- Na₂CoH₅ [P4/mmm], start: HSE06: derived from G0W0@HSE06 E_g(HSE06) − E_g(G0W0) -1.05 eV